Calculated properties

Task: estimate the SevenNet-0 (machine-learned potential) result for Ti3C2N [Immm, orthorhombic].
Answer: lowest zone-center optical phonon frequency (negative if imaginary) 149.8 cm-1

Q: What does PET-OMat-S (machine-learned potential) give for CsK2Br3 [Immm]?
A: The lowest zone-center optical phonon frequency (negative if imaginary) is 37.40 cm-1.